B2 FeCo, -3.6% (001) biaxial strain; DFT (PBEsol); mass per unit volume: 8.907 g cm⁻³; average nearest-neighbor distance: 2.408 angstrom; min. Fe–1NN distance: 2.408 angstrom; longest Fe–neighbour distance in the first coordination sphere: 2.408 angstrom; strain perpendicular to the (001) plane: 5.005 %; vs experimental value: unstrained FeCo (wairauite, Pm-3m): density 8.23 g/cm³ (calculated from X-ray cell)
Fe2Mn (P-3m1, trigonal), -1% (0001) biaxial strain; DFT (PBEsol); volume: 10.5 Å³ per atom
NiPdPt2Ge4 (Pm, monoclinic), uniaxial [001] strain of -3%; DFT (PBE); volume: 16.1 Å³ per atom
TiSiO4 (Cmmm); r2SCAN meta-GGA; conduction-band effective mass: 0.92 m₀
TiSnPb2O6 (Amm2, orthorhombic), +1% (001) biaxial strain; r²SCANh; computed band gap: 3.34 eV
TiWO4 (Cmmm, orthorhombic), uniaxial [001] strain of +0.5%; MACE-MPA-0 (machine-learned potential) (remark: doubtful: it relaxed to a cell whose proportions differ from the given one's by over 8%); E_strained − E_unstrained: 0.195 meV atom⁻¹; uniaxial stress σ (positive in tension): 1.039 GPa
D03 trimanganese silicide; DFT (PBEsol) (remark: doubtful); computed band gap: 0.00 eV; vs experimental value: band gap 0 eV (metallic, no gap)
NbTiGe2Si2 (C2, monoclinic), -1.6% (100) biaxial strain; DFT (PBE); unit-cell edge length a: 4.929 angstrom; lattice constant b: 8.400 angstrom; c: 4.947 angstrom; mass per unit volume: 6.318 g cm⁻³; average nearest-neighbor distance: 2.576 angstrom; min. Ge–1NN distance: 2.589 angstrom
Sn4S4Se3Te (Pm); r²SCAN+rVV10; mass per unit volume: 5.223 g cm⁻³; average nearest-neighbor distance: 2.636 angstrom; unit-cell edge length a: 6.528 angstrom; lattice constant b: 3.791 angstrom; c: 12.58 angstrom; interaxial angle β in the conventional cell: 98.95 °
ReTi (Cmmm, orthorhombic); revTPSS; DOS near EF (about ±0.2 eV): 0.929 states/eV per atom; mean Fermi velocity ⟨vF⟩: 4.807 10⁵ m/s
Ge3Si5 (Amm2, orthorhombic), +3% (001) biaxial strain; GFN1-xTB (tight binding) (remark: without LO-TO splitting); highest phonon wavenumber at q = 0 (without LO–TO splitting): 409 1/cm
PbSi5C6 (P3m1, trigonal); HSE06@PBE; computed minimum direct band gap: 1.737 eV